Within CCSD(T) with measured sublimation enthalpies and rev-vdW-DF2's formation energy of the solid, the reaction 5 TiCpCl3(g) + 63/2 SiH2I2(g) → Ti5Si3(s) + 5 CpH(g) + 21 SiHI3(g) + 15/2 SiCl2(g) + 37/2 H2(g) is found to have a reaction enthalpy at 298 K of 15.69 eV.

Within CCSD(T) with measured sublimation enthalpies, the reaction Pt(CH3)2(cod)(g) + 11 H2(g) → Pt(s) + 10 CH4(g) (cod: 1,5-cyclooctadiene) is found to have a reaction enthalpy at 298 K of -9.19 eV.